Simulation summary

At the r²SCAN level, an interstitial Ba solute atom in hydrogenated amorphous silicon carbonitride SiCN:H (39% H) (total charge +2, EF halfway between the band edges, sample mean over cells with the metal at each cell's lowest-energy site) (remark: not checked against measurements; the glass is a bond-switching model; the glass settled further in some cells) shows a solution energy (against bulk Ba) of -0.30 eV and a solution energy (against a free Ba atom) of -2.31 eV.
At the PBEsol on rescaled RPBE geometries level, interstitial B (B_i) in Co (cobalt metal) (space group P6_3/mmc) (ferromagnetic, most stable site, B next to 6 Co, B taken from α-rhombohedral B) (remark: the same calculation in RPBE missed its lab check on heats of solution) shows a solution energy (without zero-point energy) of 0.63 eV.
According to PBEsol on r²SCAN geometries, interstitial Ta in amorphous MoN (largest interstitial voids as initial sites, relaxed, arithmetic mean over sites) (remark: not checked against measurements; a learned potential made the glass) has a solution energy (against bulk Ta) of -1.76 eV.
According to r²SCAN+rVV10 on r²SCAN geometries, an interstitial Sr atom in OSG (SiCOH) with two methyl groups per three Si atoms (in the 0 charge state, mean over the most stable site of each cell) (remark: not checked against measurements; the glass is a bond-switching model) has a solution energy (against bulk Sr) of -0.26 eV and a solution energy (against a free Sr atom) of -2.23 eV.
At the PBEsol on rescaled r²SCAN geometries level, one Cl atom captured by the Al monovacancy in AlIr (space group Pm-3m) (Cl with 8 Ir and 6 Al neighbors, including Al vacancy formation, chemical potentials from gaseous Cl2 for Cl and the pure element for Al) (remark: not checked against measurements; the real crystal is probably full of vacancies, unlike this ideal one) shows a solution energy (without zero-point energy) of 5.08 eV and a solution energy (with zero-point energy from r2SCAN) of 5.10 eV.
According to rev-vdW-DF2 on r²SCAN+rVV10 geometries, one Ar atom in FSG (SiOF) with 7 at.% F (modeled as Si36F8O68) (at the minimum-energy site of one simulation cell, centre 3.44 Å from the closest atom of the guest-free glass, closest contact Ar···O = 3.45 Å) (remark: not checked against measurements; the glass is a bond-switching model) has a solution energy (from the free gas, negative if bound) of -0.23 eV.
According to optB86b-vdW on r²SCAN geometries, Na on Mo's site in Mo (space group Im-3m) (remark: not checked against measurements) has a solution energy (against bulk Na) of 3.08 eV.
According to rev-vdW-DF2 on r²SCAN+rVV10 geometries, one NH3 molecule in amorphous silicon nitride with 20 at.% incorporated H (SiN:H, simulated as Si44N62H26) (at the minimum-energy site of one simulation cell, centre 2.24 Å from the closest atom of the guest-free glass, closest contact N···Si = 1.83 Å) (remark: not checked against measurements; the glass is a bond-switching model; bonds of the glass change; for the intact gas, which may also react with the glass) has a solution energy (from the free gas, negative if bound) of -1.07 eV.
According to r²SCAN, an interstitial Mo atom in OSG (SiCOH) with two methyl groups per three Si atoms (total charge +1, EF halfway between the band edges, sample mean over cells with the metal at each cell's lowest-energy site) (remark: not checked against measurements; the glass is a bond-switching model) has a solution energy (against bulk Mo) of 4.29 eV and a solution energy (against a free Mo atom) of -1.33 eV.
According to r²SCAN+rVV10, one CO2 molecule in Si42C10O64 model of amorphous silicon oxycarbide containing 9 at.% carbon and no hydrogen (at the minimum-energy site of one simulation cell, centre 2.9 Å from the closest atom of the guest-free glass, closest contact C···O = 2.88 Å) (remark: not checked against measurements; the glass is a bond-switching model; for the intact gas, which may also react with the glass) has a solution energy (from the free gas, negative if bound) of -0.52 eV and a zero-point correction to the solution energy of 0.02 eV.
According to r²SCAN, Al on Si's site in MoSi2 (space group I4/mmm) (remark: not checked against measurements; may not be converged with the cell's size) has a solution energy (against bulk Al and bulk Si) of -0.02 eV.
At the PBE0-D3(BJ) on r²SCAN+rVV10 geometries level, one HF molecule in hydrogenated amorphous silicon carbonitride (SiCN:H) with 21% H (modelled as Si46N32C26H28) (at one cell's lowest site, centred 2.47 Å from the nearest atom of the undisturbed glass, closest contact H to N 1.53 Å) (remark: not checked against measurements; the glass is a bond-switching model; for the intact gas, which may also react with the glass) shows a solution energy (from the free gas, negative if bound) of -0.55 eV.
At the RPBE on rescaled r²SCAN geometries level, interstitial H (H_i) in Ti2N (dititanium nitride) (space group P4_2/mnm) (most favorable position, H 4-fold coordinated by Ti, with respect to H in gaseous H2) (remark: not checked against measurements) shows a solution energy (without zero-point energy) of -0.28 eV and a solution energy (with zero-point energy from r2SCAN) of -0.21 eV.
At the PBEsol on r²SCAN geometries level, an extra Pb atom in organosilicate glass (SiCOH) with two methyl groups to three Si (charge +2, Fermi level at mid-gap, mean over cells' lowest sites) (remark: not checked against measurements; the glass is a bond-switching model) shows a solution energy (against bulk Pb) of 3.19 eV and a solution energy (against a free Pb atom) of -0.15 eV.
According to DD-PBE0 on r²SCAN geometries, interstitial Tl in amorphous Si3N4 (total charge +3, EF halfway between the band edges, sample mean over cells with the metal at each cell's lowest-energy site) (remark: not checked against measurements; a learned potential made the glass; charge or spin leaves the guest in some cells; the guest binds to a flaw of the glass in some cells) has a solution energy (against a free Tl atom) of 3.13 eV.
According to PBEsol on r²SCAN geometries, an interstitial Rb atom in fluorinated silicate glass (SiOF) containing 7% F (total charge +1, EF halfway between the band edges, sample mean over cells with the metal at each cell's lowest-energy site) (remark: not checked against measurements; the glass is a bond-switching model) has a solution energy (against bulk Rb) of -2.39 eV and a solution energy (against a free Rb atom) of -3.22 eV.
According to optB86b-vdW on r²SCAN geometries, a Mn-for-Ti substitution (Mn_Ti) in TiN (titanium(III) nitride) (space group Fm-3m) (remark: not checked against measurements) has a solution energy (against bulk Mn and bulk Ti) of 3.48 eV.
At the optB86b-vdW on r²SCAN geometries level, Co on C's site in Ti2CN (space group I41/amd) (an ordered alloy) (remark: not checked against measurements) shows a solution energy (against bulk Co and diamond) of 3.93 eV.
According to optB86b-vdW on r²SCAN geometries, interstitial Ti (Ti_i) in TaSi2 (tantalum disilicide) (space group P6_222) (remark: not checked against measurements) has a solution energy (against bulk Ti) of 4.37 eV.
According to r²SCAN, a Ru-for-Hf substitution (Ru_Hf) in HfN (hafnium(III) nitride) (space group Fm-3m) (remark: not checked against measurements) has a solution energy (against bulk Ru and bulk Hf) of 4.04 eV.
At the r²SCAN+rVV10 on r²SCAN geometries level, an extra zinc atom in CH2-bridged organosilicate glass (SiCOH) with a CH2 bridge fraction of 0.25 (total charge +2, EF halfway between the band edges, sample mean over cells with the metal at each cell's lowest-energy site) (remark: not checked against measurements; the glass is a bond-switching model) shows a solution energy (against bulk Zn) of 3.90 eV and a solution energy (against a free Zn atom) of 2.22 eV.
According to PBEsol on r²SCAN geometries, interstitial Ru in amorphous Ti38B25N37 (largest interstitial voids as initial sites, relaxed, arithmetic mean over sites) (remark: not checked against measurements; a learned potential made the glass) has a solution energy (against bulk Ru) of 0.33 eV.
At the optB86b-vdW on r²SCAN geometries level, a substitutional Ru dopant (Ru_W) in W (wolfram) (space group Im-3m) (remark: not checked against measurements) shows a solution energy (against bulk Ru) of 0.84 eV.
At the DD-PBE0 on r²SCAN geometries level, an extra Co atom in borosilicate glass with four B to 15 Si (total charge +1, EF halfway between the band edges, sample mean over cells with the metal at each cell's lowest-energy site) (remark: not checked against measurements; the glass is a bond-switching model) shows a solution energy (against a free Co atom) of -1.72 eV.